First-principles data

MACE-MPA-0 (machine-learned potential) run on Cd3SeTe2 (I4/mmm), at 3 GPa finished: mean atomic volume = 26 Å³ per atom